Computed values

When Mn₃FeNi₄ [P4/mmm] (under biaxial strain of -2% in the (001) plane) is calculated with DFT (PBEsol), the unit-cell parameter a is 2.644 Å, the cell length c is 13.16 Å, the ρ is 8.225 g/cm^3, the average nearest-neighbor distance is 2.486 Å, the min. Ni–1NN distance is 2.472 Å and the longest Ni–neighbour distance in the first coordination sphere is 2.644 Å.